Crystal  Symmetry  Case  Method  Remark  Result
rhombohedral Tl2Cs4O  R-3m, no. 166  -  r2SCAN, for the best-conducting or the mean polarisation  above a zero of ε1 at 0.35 eV that is too damped to count  first plasmon energy E_p (best-conducting or mean polarisation) 4.97 eV
monoclinic Bi4CaO9  P2/c, no. 13  -  r2SCAN+rVV10  -  mass density 8.38 g/cm³; energy above the convex hull of competing phases 25 meV/atom; energy of cohesion 4.20 eV/atom
orthorhombic AlLuO3  Pnma, no. 62  -  r2SCAN+rVV10  -  mean atomic volume 9.8 Å³ per atom
cubic antiperovskite AlLa3N  -  -  r²SCAN  -  line resistivity at 8 nm linewidth and 300 K (square cross-section, r2SCAN with any spin-orbit coupling correction) 56.9 uOhm cm; Drude momentum relaxation time of electrons at 300 K in r2SCAN, with any spin-orbit coupling correction included 11.5 fs; Ziman resistivity ρ_e-ph at T = 77 K 6.93 uOhm cm; r²SCAN intraband plasma frequency with spin-orbit coupling correction, if any 3.27 eV; temperature coefficient of the phonon-limited resistivity at 300 K (r2SCAN, with any spin-orbit correction) 0.362 % per K; resistivity anisotropy ρ_max/ρ_min (r2SCAN, with any spin-orbit correction) 1.00
tetragonal GaZnPt2 (112)  P4/mmm, no. 123  -  r2SCAN+rVV10  -  γ_surf 1.57 J/m2
orthorhombic AuCa2N  Cmcm, no. 63  -  r²SCAN  -  E_form -0.92 eV/atom
CsLuCdTe3  Cmcm  (130) surface  r²SCAN  -  γ_surf 0.28 J/m2
orthorhombic Ta3O7F  Cmmm, no. 65  -  r2SCANh  -  ε_∞ 4.80; min ω_opt(Γ) -56 1/cm; maximum zone-center phonon frequency with LO-TO splitting 982 1/cm
V2WCr3  Cmmm  -  r²SCAN  -  E_form 0.09 eV/atom
Li2Ti12O25  P1  -  HSE  -  E_form -3.12 eV/atom
monoclinic VHfO4  C2/m, no. 12  -  Boltzmann equation in r2SCAN+U  -  r2SCAN+U coherence fraction κ_C/(κ_P + κ_C) at 300 K 4.35 %; mean relative phonon linewidth at 300 K (r2SCAN+U) 2.3 %
kesterite SnBeCu2Se4  -  -  r2SCAN+rVV10  -  lattice contribution to the thermal conductivity at 300 K, maximized over direction (Boltzmann equation, r2SCAN functional) 6.56 W/m·K